Computed values

Ge(100)-(2×1):H, one H per surface dimer atom, reaction Ge-H* + Si2Cl6 → Ge-Cl* + SiH(SiCl3)Cl2 (ligand's swap with surface hydrogen; SiCl3 = trichlorosilyl), 1.28 nm² slab cell by transition-state theory on r2SCAN+rVV10 (remark: not checked against measurements) -> log₁₀ of the rate of crossing the barrier from the gas, per free site, in s⁻¹, at p = 1 Torr and T = 100 °C -12.1, log₁₀ of the rate of crossing the barrier from the gas, per free site, in s⁻¹, at p = 1 Torr and T = 200 °C -9.5, log₁₀ of the rate of crossing the barrier from the gas, per free site, in s⁻¹, at p = 1 Torr and T = 300 °C -7.7, log₁₀ of the rate of crossing the barrier from the gas, per free site, in s⁻¹, at p = 1 Torr and T = 400 °C -6.5, log10 k_ads→TS (k in s⁻¹) at 100 °C -5.5, log10 k_ads→TS (k in s⁻¹) at 200 °C -1.7
otherwise H-passivated Si(110) surface, reaction SiH3CH3(g) → SiH3* + CH3* (dissociative adsorption) at two top atoms that face each other across a trough (bare Si and bare Si), 1.25 nm² slab cell by transition-state theory on HSE06-D3(BJ)//r2SCAN+rVV10 (remark: r2SCAN+rVV10 missed its lab check on barriers) -> log₁₀ of the rate of crossing the barrier from the gas, per free site, in s⁻¹, at p = 1 Torr and T = 400 °C -0.2, log₁₀ of the rate of crossing the barrier from the gas, per free site, in s⁻¹, at p = 1 Torr and T = 600 °C 0.3, log₁₀ of the rate of crossing the barrier from the gas, per free site, in s⁻¹, at p = 1 Torr and T = 800 °C 0.7, log₁₀ of the rate of crossing the barrier from the gas, per free site, in s⁻¹, at p = 1 Torr and T = 1000 °C 1.0, log10 k_ads→TS (k in s⁻¹) at 400 °C 6.7, log10 k_ads→TS (k in s⁻¹) at 600 °C 7.6
bare α-quartz SiO2(0001), closed by siloxane bridges, etch step (*O)SiF3 + H2O(g) → *OH + SiF3(OH)(g) (H2O breaking the last Si-O back bond; once the site has reacted with 3 HF), 1.44 nm² cell by transition-state theory on r2SCAN+rVV10 (remark: this method missed its lab check on barriers) -> base-10 logarithm of the reaction rate in s⁻¹ per unoccupied site, starting from the gaseous reactant at 1 Torr and 25 °C -8.7, base-10 logarithm of the reaction rate in s⁻¹ per unoccupied site, starting from the gaseous reactant at 1 Torr and 250 °C -4.2, base-10 logarithm of the reaction rate in s⁻¹ per unoccupied site, starting from the gaseous reactant at 1 Torr and 600 °C -1.6, log10 of the elementary-step rate constant in s⁻¹ from the adsorbed state at T = 25 °C -7.8, log10 of the elementary-step rate constant in s⁻¹ from the adsorbed state at T = 250 °C 0.7, log10 of the elementary-step rate constant in s⁻¹ from the adsorbed state at T = 600 °C 5.2